Compound, Space group, observed, Functional, Result
vanadia, Cc, "V2O5 (Pmmn): cohesive energy 5.6292 eV per atom (0 K); V2O5 (rhombic, Pmmn): density 3.357 g/cm³ (291 K)", r²SCAN, mass per unit volume 4.08 g/cc; crystal binding energy relative to isolated atoms 5.78 eV per atom
KMn2Cl6, I-42m, -, r2SCAN+U+rVV10, mass per unit volume 2.69 g/cc; signed distance to the hull of all other phases (positive above) 68 meV per atom; electronic DOS g(EF) 0.16 per eV per atom
Au2ReCl6, Fm-3m, -, r²SCAN, mass per unit volume 6.32 g/cc; signed distance to the hull of all other phases (positive above) 355 meV per atom; crystal binding energy relative to isolated atoms 2.71 eV per atom; electronic DOS g(EF) 0.10 per eV per atom
Li3AlHfO5, Cm, -, r²SCAN, mass per unit volume 5.59 g/cc; signed distance to the hull of all other phases (positive above) 76 meV per atom; crystal binding energy relative to isolated atoms 5.80 eV per atom
LiMgPdSn-type TiFeCoAl, -, -, r²SCAN, mass per unit volume 6.59 g/cc; signed distance to the hull of all other phases (positive above) -19 meV per atom; crystal binding energy relative to isolated atoms 4.88 eV per atom
Sc2Zr3Ge3B, P63/mcm, -, r²SCAN, mass per unit volume 6.08 g/cc; signed distance to the hull of all other phases (positive above) 33 meV per atom; crystal binding energy relative to isolated atoms 5.68 eV per atom; electronic DOS g(EF) 0.54 per eV per atom
MnVO3, R-3, -, r²SCAN, mass per unit volume 4.93 g/cc
Li2CoOSe, Pmc21, -, r²SCAN, mass per unit volume 4.52 g/cc; crystal binding energy relative to isolated atoms 3.96 eV per atom
scheelite-type cerium orthovanadate, -, "CeVO4 (wakefieldite, zircon type, I41/amd): density 4.8 g/cm³ (calculated from X-ray cell, natural mineral with small Pb content)", r²SCAN, mass per unit volume 5.39 g/cc; signed distance to the hull of all other phases (positive above) 19 meV per atom; crystal binding energy relative to isolated atoms 6.56 eV per atom
Sr2FeOsO6, P-1, -, r²SCAN, mass per unit volume 6.78 g/cc; signed distance to the hull of all other phases (positive above) 58 meV per atom; crystal binding energy relative to isolated atoms 5.51 eV per atom
RbLuF4, P4/mmm, -, GGA-PBE, mass per unit volume 5.71 g/cc; signed distance to the hull of all other phases (positive above) 56 meV per atom; crystal binding energy relative to isolated atoms 5.17 eV per atom
AgCuF8, C2/m, -, GGA-PBE, mass per unit volume 3.44 g/cc; crystal binding energy relative to isolated atoms 2.42 eV per atom; electronic DOS g(EF) 0.63 per eV per atom
Cs2Ni(CO3)2, C2/m, -, GGA-PBE, mass per unit volume 3.41 g/cc; signed distance to the hull of all other phases (positive above) -67 meV per atom; crystal binding energy relative to isolated atoms 5.23 eV per atom
KTlNi2Cl6, Fm-3m, -, r2SCAN+rVV10, mass per unit volume 4.38 g/cc; signed distance to the hull of all other phases (positive above) 33 meV per atom; crystal binding energy relative to isolated atoms 3.46 eV per atom
K3CuF5, C2/c, -, r²SCAN, mass per unit volume 3.14 g/cc; crystal binding energy relative to isolated atoms 3.77 eV per atom
Sc2MgGa2, P4/mbm, -, r²SCAN, mass per unit volume 4.24 g/cc; signed distance to the hull of all other phases (positive above) -13 meV per atom; crystal binding energy relative to isolated atoms 3.66 eV per atom; electronic DOS g(EF) 0.63 per eV per atom
ZnHfN2, P3m1, -, r²SCAN, mass per unit volume 9.37 g/cc; signed distance to the hull of all other phases (positive above) -68 meV per atom; crystal binding energy relative to isolated atoms 5.53 eV per atom
Hf4Ta5C5N4, I4/mmm, -, r²SCAN, mass per unit volume 14.08 g/cc; crystal binding energy relative to isolated atoms 8.00 eV per atom; electronic DOS g(EF) 0.22 per eV per atom
HgTaS3, Cmcm, -, r²SCAN, mass per unit volume 7.73 g/cc; crystal binding energy relative to isolated atoms 4.13 eV per atom; electronic DOS g(EF) 0.36 per eV per atom
SrCaCu2O4, I-42m, -, GGA-PBE, mass per unit volume 5.11 g/cc; signed distance to the hull of all other phases (positive above) 24 meV per atom; crystal binding energy relative to isolated atoms 4.60 eV per atom; electronic DOS g(EF) 0.20 per eV per atom
V2O3F, Pc, "V2O3F (rutile, P42/mnm): density 4.57 g/cm³ (X-ray density, X-ray cell)", r2SCAN+U, mass per unit volume 4.53 g/cc; signed distance to the hull of all other phases (positive above) 28 meV per atom
BaOsO3, R-3m, -, GGA-PBE, mass per unit volume 8.72 g/cc; crystal binding energy relative to isolated atoms 5.66 eV per atom; electronic DOS g(EF) 0.36 per eV per atom
NbVW2, Immm, -, r²SCAN, mass per unit volume 13.53 g/cc; signed distance to the hull of all other phases (positive above) 36 meV per atom; crystal binding energy relative to isolated atoms 6.80 eV per atom; electronic DOS g(EF) 0.79 per eV per atom
LiRuMoO6, R3, -, r²SCAN, mass per unit volume 5.05 g/cc; crystal binding energy relative to isolated atoms 5.08 eV per atom
Cs3AgTe, Cmc21, -, GGA-PBE, mass per unit volume 3.56 g/cc; signed distance to the hull of all other phases (positive above) 82 meV per atom; crystal binding energy relative to isolated atoms 1.96 eV per atom
Rb4Ni3PtF12, P4/mmm, -, r2SCAN+U, mass per unit volume 5.44 g/cc; signed distance to the hull of all other phases (positive above) 99 meV per atom
Cu2HgS2, C2, -, r²SCAN, mass per unit volume 6.60 g/cc; crystal binding energy relative to isolated atoms 3.03 eV per atom
Li4Ag2In, C2/m, -, r2SCAN+rVV10, mass per unit volume 5.00 g/cc; signed distance to the hull of all other phases (positive above) 27 meV per atom; crystal binding energy relative to isolated atoms 2.41 eV per atom; electronic DOS g(EF) 0.35 per eV per atom
UNbB4, Pbam, -, r²SCAN, mass per unit volume 9.37 g/cc; signed distance to the hull of all other phases (positive above) 177 meV per atom; crystal binding energy relative to isolated atoms 6.71 eV per atom; electronic DOS g(EF) 0.43 per eV per atom
Be3H4F2, P1, -, r²SCAN, mass per unit volume 1.26 g/cc; signed distance to the hull of all other phases (positive above) 61 meV per atom; crystal binding energy relative to isolated atoms 3.67 eV per atom
Zr4Sb5, P63/mcm, -, r2SCAN+rVV10, mass per unit volume 7.78 g/cc; crystal binding energy relative to isolated atoms 4.80 eV per atom; electronic DOS g(EF) 0.618 per eV per atom
Cs2CuMnBr6, Cmc21, -, r2SCAN+U+rVV10, mass per unit volume 4.70 g/cc; signed distance to the hull of all other phases (positive above) 12 meV per atom